Simulation summary

Task: estimate the HSE result for IrSe2Br in Pca21.
Answer: theoretical energy band gap 1.9 eV

Q: What does r2SCAN+D4 give for BF₃ (trifluoroborane) in R3̄c?
A: The theoretical energy band gap is 9.2 eV.

Task: estimate the HSE result for Al(NO3)(SeO3)·6H2O in R3.
Answer: theoretical energy band gap 4.2 eV

Q: What does GW (G0W0@HSE06) give for Na2O in P4/nmm (start: HSE06)?
A: The theoretical energy band gap is 4.8 eV.

Task: estimate the r2SCAN+U+rVV10 result for MnTiI₂Cl₂ in P3̄m1.
Answer: theoretical energy band gap 2.0 eV

Q: What does HSE give for MgGeF6 in R-3?
A: The theoretical energy band gap is 8.7 eV.

Q: What does r²SCAN give for RbKBr₂F₄ in P4/mmm?
A: The theoretical energy band gap is 2.2 eV.

Q: What does HSE give for KTa(PO4)2 in C2/m?
A: The theoretical energy band gap is 5.0 eV.

Task: estimate the r2SCAN+rVV10 result for Ti₂SeS₃ in Cm.
Answer: theoretical energy band gap 0.0 eV

Q: What does GGA-PBEsol give for Th₂Pd₂Sn in P4/mbm?
A: The theoretical energy band gap is 0.0 eV.

Q: What does HSE give for Be₂I₃Cl in C2?
A: The theoretical energy band gap is 5.1 eV.

Task: estimate the r2SCAN+rVV10 result for Li₄Mn₃CrO₈ in R3̄m.
Answer: theoretical energy band gap 0.2 eV

Task: estimate the HSE result for Si₂ON₂ (disilicon dinitride oxide) in P4₂/m.
Answer: theoretical energy band gap 6.3 eV

Task: estimate the HSE result for Pa₂O₄S in Cmmm.
Answer: theoretical energy band gap 2.9 eV

Task: estimate the DD-r2SCANH with spin-orbit coupling result for SrCaCu4S4 in P-3m1.
Answer: theoretical energy band gap 2.5 eV

Q: What does HSE give for BaMg₂Sb₂ in P3̄m1?
A: The theoretical energy band gap is 1.4 eV.

Q: What does HSE give for rutile-type beryllium fluoride?
A: The theoretical energy band gap is 11.6 eV.

Task: estimate the HSE result for NaCdP in Pnma.
Answer: theoretical energy band gap 0.9 eV

Q: What does HSE give for MgThF₆ in Fm3̄m?
A: The theoretical energy band gap is 9.2 eV.

Task: estimate the r²SCAN result for NaLi₅B₂N₄ in Cmmm.
Answer: theoretical energy band gap 3.7 eV

Q: What does r2SCANh give for CaYbHf₂O₆ in Pmn2₁?
A: The theoretical energy band gap is 1.6 eV.

Q: What does HSE give for RbBr (rubidium bromide) in P6₃/mmc?
A: The theoretical energy band gap is 5.5 eV.
In the lab, RbBr (rocksalt, Fm-3m) shows a band gap of 7.4 eV.

Q: What does HSE give for γ-CuI in F-43m?
A: The theoretical energy band gap is 2.7 eV.
Experimentally, CuI (F-43m) has a band gap of 3.0 eV (approximate).

Q: What does r2SCAN+rVV10 give for Rb₂Te₂ in P6̄2m?
A: The theoretical energy band gap is 0.7 eV.